Task: estimate the ωB97M-V//ωB97X-D3(BJ) result for gaseous Co(SMe2) (name: (dimethyl sulfide)cobalt) (remark: not checked against measurements; a ground state's spin is unsure).
Answer: first adiabatic ionization energy 5.55 eV

Task: estimate the r²SCAN result for an O atom (bonded to 4 Zn; 2.88 Å from the defect) at an O vacancy with one H 3.9 Å away (charge -1; as H on metal; the missing O was bonded to 4 Zn; the metals nearest to the vacant site are Zn at 1.6 Å, Zn at 1.8 Å, Zn at 1.9 Å, Zn at 2.1 Å and Zn at 2.9 Å) in a-Ga-Zn-O (cation ratio Ga:Zn = 1:2) (remark: such values missed their lab check; a learned potential made the glass; it may ionize in a larger cell; metals trap two of the electrons, and in HSE06 such forms are almost never as stable as charge +1).
Answer: ¹⁷O quadrupole coupling C_Q (eQV_zz/h) 2.08 MHz and EFG asymmetry parameter η 0.83